With vdW-DF-cx, we obtain for Pb4Zn2S3Se3 (C2/m) a computed band gap of 0.26 eV.
With DFT (PBEsol), we obtain for TaSiSe2 (P6_3/mmc) a computed band gap of 0.00 eV.
Calculations on krypton (Fm-3m) with MS1 yield a computed band gap of 8.13 eV. When Kr (solid, Fm-3m) is measured, the band gap is 11.7 eV (from Wannier series limit, n=2 and 3 lines, optical exciton series).
With rev-vdW-DF2, we obtain for TaPtTe5 (Cmcm) (+1.5% (010) biaxial strain) a computed band gap of 0.00 eV.
With MS2, we obtain for Hf3Pt2NiAl3 (P-62m) a computed band gap of 0.00 eV.
With DFT (r2SCAN), we obtain for Mg4Sc6HfZr (I4/mmm) (+2% biaxial strain in the (001) plane, other dimensions held) a computed band gap of 0.00 eV.
With HSE06+D3, we obtain for C11H8BrN3O (P-1) a computed band gap of 3.24 eV.
With hybrid DFT (HSE06), we obtain for Pt3Ge (I4/mcm) (at 9 GPa) a computed band gap of 0.00 eV.
With DFT (r2SCAN), we obtain for SrCaIr2Al6 (Amm2) a computed band gap of 0.00 eV.
With rMGGAC, we obtain for Rh4Cu2In2BC (I4/mmm) a computed band gap of 0.00 eV.
Calculations on Fe2AuPdNi4 (P4/mmm) with HSE03 yield a computed band gap of 0.00 eV.
With r2SCAN+rVV10, we obtain for Sn2As2Se5 (P-3m1) (+1.5% shear, axes [1-100] and [0001]) a computed band gap of 0.23 eV.